Computed values

According to r²SCAN+rVV10, LaRhSi (#129) has a volume per atom of 21.0 Å³ per atom.
At the HSE06 level, SmSc(BO₃)₂ (#148) (remark: 4f levels left out) shows a calculated lowest direct bandgap of 6.56 eV.
According to r2SCAN, Ba₂Rh₃Ir (#166) has a magnetization M of 0.17 μB per atom.
According to our DFT code (r²SCAN), WSe₂:Ta ([Ta] = 10^19.3 cm⁻³, growth temperature 650 °C, anion share 0.6) has a base-10 logarithm of the hole concentration per cm³ of 18.86, an acceptor level measured from the valence-band edge of 0.0911 eV, a log₁₀ of the solubility C_sol in cm⁻³ of 20.64 and a dopant chemical potential relative to saturation of -0.576 eV.
According to VASP (PBEsol with hybrid band edges), (Be, N)-codoped BP (10^19.65 and 10^15.4 cm⁻³, respectively) grown at 1100 °C with anion share 0.5 under a hydrogen partial pressure of 10^−1 bar and post-annealed at 700 °C has a base-10 logarithm of the hole concentration per cm³ of 19.64, an acceptor level measured from the valence-band edge of 0.0792 eV, a log10(compensating charge concentration [cm^-3]) of 17.46, a log₁₀ of the solubility C_sol in cm⁻³ of 17.39 and a dopant chemical potential relative to saturation of 0.494 eV.
At the r²SCAN, of the electrons alone level, CaAs₂O₆ (#162) shows a refractive index (RI) of 1.830 and a double refraction of 0.171. In the lab, CaAs2O6 (P-31m) shows a refractive index of 1.629 (at 589 nm, least principal value).
At the DFT code (PBEsol) level, WS2: monolayer WS2 with 1 O and 2 H added, and 2 W removed, structure f1dff8 shows an E − E_start of -1.65 eV.
According to the study of a defect (r²SCAN, against HSE06's band edges), Ge on V's site in Al2RhV3O12 (C2/m) has a defect formation energy (DFE) with EF at the center of the band gap, under defect-favoring growth conditions of 1.19 eV, a defect emission peak energy of 1.55 eV and a defect capture barrier Eb (classical) of 1.68 eV.
At the PET-MAD, on a structure that it relaxed and DFT didn't level, a TiOs₂Ga₂(001) slab (#139) shows a H adsorption energy from a machine-learned potential (structure relaxed with the same potential) of -0.01 eV, a N adsorption energy from a machine-learned potential (structure relaxed with the same potential) of 0.82 eV and an E_ads(H) − E_ads(N) (MLIP relaxation and energies) of -0.82 eV.
According to r2SCAN, RbScO₂ (#194) has a calculated bandgap of 4.01 eV.
According to the learned potential PET-MAD (on structures that it relaxed and DFT didn't), Ca2Sb2O7 (Fd-3m) (ion: Cu, by: interstitial) has a Cu interstitial migration barrier (MLIP) of 2.42 eV and an Em (Cu_i, 3D, MLIP) of 2.42 eV.
At the LDA level, K₂HgSiO₄ (#5) shows a mass per unit volume of 5.20 g cm⁻³.
At the r²SCAN+rVV10 level, Hf₂Te (#12) shows a ΔHf of -0.58 eV/atom.
According to r²SCAN+rVV10, PaC (#25) has a ΔHf of -0.27 eV/atom.
According to our DFT code (r²SCAN), ⅔ CH3 + ⅓ SiH3 on Ge(111) at −1% strain has an IP of 3.85 eV.
According to r2SCAN, Ra₂P₂O₇ (#62) has a calculated bandgap of 5.53 eV.
At the r²SCAN+rVV10 level, the (111) surface of Pd3SnH (Pm-3m) shows an E_surf of 1.03 J m⁻².
At the r2SCAN level, YWO₄Cl (#12) shows a volume per atom of 17.4 Å³ per atom.
According to our DFT code (LDA, charged gate), H/Si₂/CH3 under 2% compressive strain with a hole density of 5×10¹² cm⁻² has a Stark shift of the band gap of -8 meV, a gate bias of -0.576 V and a capacitive effective thickness of 1.79 nm.
At the DFT code (PBEsol) level, AlN: AlN with 1 B, 1 Sc and 1 H added, and 2 Al removed, in charge state −1, structure 6fec5e shows an E − E_start of -1.94 eV.
At the r²SCAN, averaged at 300 K level, InSnF₃ (#2) shows a ⟨mh*⟩ of 1.03 m0.
According to r2SCAN, Li₃Ba₄SiP₂ (#6) has a ΔHf of -0.78 eV/atom.
According to HSE (32% exact exchange), Sn in strained Al₂₈Ga₁₈In₂N₄₈ (ε = +2%) has an energy above the strain-free binary end members of 39 meV per cation.
According to r2SCAN, BiIrWO₆ (#149) has a magnetization M of 0.00 μB per atom.